Simulation summary

the reaction HCHO* → CH2* + O* on Ir(111) precovered with 1.9 hfac per nm², 1.61 nm² cell, hfac: hexafluoroacetylacetonate by rev-vdW-DF2 (remark: not checked against measurements) => energy of reaction with all species adsorbed separately -0.06 eV
Mo(cyclo[CCHCHCHCHCH])(a) → Mo(a) + cyclo[CCHCHCHCHCH](a) on the Mo(321) facet precovered by C at 7.2 per nm², cell cross-section 1.11 nm^2 by rev-vdW-DF2 (remark: this method puts whole depositions too far uphill; the surface itself rearranges; the layer rearranges into a higher form than its reference, and a lower one may exist) => energy of reaction with all species adsorbed separately 0.09 eV
sp²-bonded amorphous BN, reaction B-N + HBr → B-Br + H-N of one molecule with one B-N bond, lowest obtained in a survey of bonds of the same type by PBE0-D3(BJ) on r2SCAN+rVV10 geometries (remark: the same calculation in r2SCAN+rVV10 missed its lab check on reaction energies; the glass is a bond-switching model) => reaction energy relative to the gas-phase molecule and the pristine glass (negative = exothermic) -2.15 eV
elementary step NO* → N* + O* over the Si-terminated (210) surface of HfSi (cell axes b < c < a) by RPBE//rev-vdW-DF2 (remark: not checked against measurements) => energy of reaction with all species adsorbed separately -2.92 eV
H elimination from SiH3OC(CH3)(CHC(CH3)(O))* on Ni/Si-terminated NiSi(010), lattice axes ordered b < a < c, yielding SiH2OC(CH3)(CHC(CH3)(O))* + H* by r2SCAN+rVV10//rev-vdW-DF2 (remark: not checked against measurements; a lower, chelated state may have been missed) => energy of reaction with all species adsorbed separately -0.74 eV
noncrystalline SiO2 surface with 4.1 OH per 100 Å², etch step (*O)2SiF2 + HCl(g) + NH3(g) → (*O)SiClF2 + *OH + NH3(g) (HCl breaking the Si-O back bond, with NH3 as the proton's relay; once the site has reacted with 1 HF), 1.45 nm² slab cell, reaction at the Si with starting bonds of 1.57 and 1.58 Å to F and 1.60 and 1.61 Å to O, of which the 1.61 Å one is cleaved by r2SCAN+rVV10 (remark: not checked against measurements; one patch of a glass that a learned potential made; one site of one small amorphous model; the product is barely a minimum; the surface is metastable, as it has a lower form) => relative energy of the adsorbed product state (separated reactants = 0) -0.71 eV, E_des of the gaseous product 0.61 eV
Co(CH2CHCH2)(CO)3 + O → Co(CH2CHCH)(CO)3 + OH reaction with all species adsorbed on Co(0001) by rev-vdW-DF2 (remark: this method puts whole depositions too far uphill; a ligand is bound by another atom than usual) => energy of reaction with all species adsorbed separately -0.11 eV
SiH2N(C(CH3)(NCH3))(CH3)* → SiHN(C(CH3)(NCH3))(CH3)* + H* on the Co/Si-terminated CoSi2(110) surface by r2SCAN+rVV10//rev-vdW-DF2 (remark: not checked against measurements) => energy of reaction with all species adsorbed separately 0.06 eV
dissociation of adsorbed cyclo[C(CH3)(NCH3)N(CH3)SiH] into cyclo[C(CH3)(NCH3)N(CH3)Si]* and H* on Ni(111) by r2SCAN+rVV10//rev-vdW-DF2 (remark: not checked against measurements; a bond is so stretched that an adsorbate may be little more than its pieces) => energy of reaction with all species adsorbed separately -0.46 eV
amorphous GeS2, reaction Ge-S + NH3 → Ge-NH2 + H-S of one molecule with one Ge-S bond, at one 2.21 Å bond picked as typical, with the attacked Ge bonded to 4 S, and the leaving S to 2 Ge at an angle of 99° to the bond by rev-vdW-DF2 on r2SCAN+rVV10 geometries (remark: the same calculation in r2SCAN+rVV10 missed its lab check on reaction energies; a learned potential made the glass) => reaction energy relative to the gas-phase molecule and the pristine glass (negative = exothermic) 0.60 eV
reaction HfCp(NH)Cl* → HfCpNCl* + H* on Hf/N-terminated HfN(100) by optB88-vdW//rev-vdW-DF2 (remark: this method puts whole depositions too far uphill) => energy of reaction with all species adsorbed separately 0.30 eV
CH2NH* → CHNH* + H* on η2-CuAl(001) (Al/Cu-terminated, axis convention b < c < a) by rev-vdW-DF2 (remark: not checked against measurements) => energy of reaction with all species adsorbed separately 0.48 eV
reaction AlH(CH3)2* → AlH(CH3)* + CH3* on Al-terminated θ-CuAl2(001) precovered with 2.2 Me-amd per nm², 1.83 nm² cell, Me-amd: N,N'-dimethylacetamidinate by r2SCAN+rVV10//rev-vdW-DF2 (remark: this method puts whole depositions too far uphill; the layer has a lower arrangement that the search missed) => energy of reaction with all species adsorbed separately 0.32 eV
the reaction AlCpCl* → AlCl* + (Cp)* on Al/Ru-terminated RuAl(110) by rev-vdW-DF2 (remark: this method puts whole depositions too far uphill; an adsorbate's ring lies on the surface, and has nearly left its metal) => energy of reaction with all species adsorbed separately -0.31 eV
the reaction Ti(CH3)Cp2* → Ti(CH3)(Cp)* + (Cp)* on Si/Ti-terminated Ti5Si3(0001) by optB88-vdW//rev-vdW-DF2 (remark: this method puts whole depositions too far uphill; the program warned about an electronic state; an adsorbate's ring lies on the surface, and has nearly left its metal) => energy of reaction with all species adsorbed separately -0.27 eV
HI* + Cl* → HCl* + I* on Ru(0001) predosed to 5.9 Cl per nm², cell cross-section 1.02 nm^2 by r2SCAN+rVV10//rev-vdW-DF2 (remark: not checked against measurements) => energy of reaction with all species adsorbed separately -0.56 eV
otherwise H-covered Ge(001)-2×1, reaction Br* + H* → HBr(g) (recombinative desorption) at the two atoms of one dimer (Ge-Br and Sn-H), 2.56 nm² cell by rev-vdW-DF2//r2SCAN+rVV10 (remark: not checked against measurements) => reaction energy to the separated products 1.52 eV, ΔE_rxn (adsorbed products, before desorption) 1.23 eV, energy required to desorb the gaseous product 0.29 eV
a-InGaZnO4, reaction Zn-O + NH3 → Zn-NH2 + H-O of one molecule with one Zn-O bond, attack on Zn in one ZnO4 unit, breaking a representative 2.01 Å bond to O with 2 Zn and 2 In neighbors at 107°, 118° and 127° to that bond by PBE0-D3(BJ) on r2SCAN+rVV10 geometries (remark: the same calculation in r2SCAN+rVV10 missed its lab check on reaction energies; a learned potential made the glass; other bonds change too; the search is unsure in glasses with a metal; the molecule falls apart with next to no barrier) => reaction energy relative to the gas-phase molecule and the pristine glass (negative = exothermic) 1.38 eV
bond scission of adsorbed CH2NCHCH that gives CHCHN* and CH2* on the Al-terminated (10-11) surface of Ni2Al3 by r2SCAN+rVV10//rev-vdW-DF2 (remark: not checked against measurements) => energy of reaction with all species adsorbed separately -0.99 eV
CH3OH(ads) → CH3O(ads) + H(ads) on C54-TiSi2(131) (Si/Ti termination, a < b < c) by rev-vdW-DF2 (remark: not checked against measurements) => energy of reaction with all species adsorbed separately -0.75 eV
otherwise clean Ge(001)-2×1, reaction SiH2Cl* → SiHCl* + H* (decomposition of an adsorbed fragment; the group's H moves to a surface Ge atom that is bonded to its site, and its Si atom bonds to a surface Ge atom that is bonded to its site) at neighbouring atoms of two dimers in one row (Ge-SiH2Cl and Ge-Cl), 2.56 nm² cell by r2SCAN+rVV10 (remark: not checked against measurements; a state with two lone dangling bonds may have a lower, spin-polarized form; the reference surface relaxed to a lower form) => reaction energy (ΔE_rxn) 0.23 eV
amorphous Si52N56H16 (a model of Si-rich SiN:H at 13 at.% H concentration), reaction Si-Si + H2 → Si-H + H-Si of one molecule with one Si-Si bond, at a representative 2.37 Å Si–Si bond, attacked Si coordinated by 1 H, 2 N and 1 Si, leaving Si by 2 N and 2 Si at 105°, 115° and 124° to the bond by r2SCAN+rVV10 (remark: this method missed its lab check on reaction energies; the glass is a bond-switching model) => reaction energy relative to the gas-phase molecule and the pristine glass (negative = exothermic) -0.29 eV
dimerized Si0.5Ge0.5(100)-(2×1) with all dimer atoms singly capped by hydrogen, etch step F2(g) → F (on the site's neighbour Si) + F (on the site's own Si), with the surface's Si-Si (the named bond) parted (the first reaction of F2 near the Si-Si back bond of (*GeH)(*Si)2SiH), near the site: one Si that starts bonded to Si at 2.35, Si at 2.36, Si at 2.40 and Ge at 2.41 Å, 1.22 nm² cell by rev-vdW-DF2//r2SCAN+rVV10 (remark: not checked against measurements; one random arrangement of the alloy) => reaction energy ΔE_r (product relative to isolated reactants) -6.70 eV
amorphous hydrogenated silicon carbide (a-SiC:H) containing 42 at.% hydrogen (Si40C44H60 model), reaction Si-CH3 + CH3OH → Si-OCH3 + CH4 of one molecule with one Si-CH3 bond, at a representative 1.89 Å Si–C bond, with the attacked Si coordinated by 4 C, and the leaving C by 3 H and 1 Si at 111°, 111° and 112° to that bond by PBE0-D3(BJ) on r2SCAN+rVV10 geometries (remark: the same calculation in r2SCAN+rVV10 missed its lab check on reaction energies; the glass is a bond-switching model) => energy change on reaction (starting from the free gas and the empty glass, by-product lost to the gas phase, negative if energetically favoured) -1.07 eV